Calculated properties

titanium diboride (TiB2) (P6/mmm, no. 191), Mn_B center / optB86b-vdW on r²SCAN geometries / μ(Mn) 1.29 Bohr magnetons
molybdenum phosphide (MoP) (P-6m2, no. 187), vacancy-mediated migration of Mn, occupying the Mo lattice site, associated with a missing Mo atom / optB86b-vdW on r²SCAN geometries / μ(Mn) in the lowest-energy state 2.08 Bohr magnetons
niobium carbide (NbC) (Fm-3m, no. 225), diffusion of interstitial Mn / optB86b-vdW on r²SCAN geometries / μ(Mn) in the lowest-energy state 0.52 Bohr magnetons
niobium (Nb) (Im-3m, no. 229), diffusion of interstitial Mn / RPBE on r²SCAN geometries / magnetic moment of Mn at the transition state 0 Bohr magnetons
dimolybdenum carbide (Mo2C) (Pbcn, no. 60), diffusion of interstitial Mn, cell edges ordered a < c < b / PBEsol on r²SCAN geometries / magnetic moment of Mn at the transition state 0 Bohr magnetons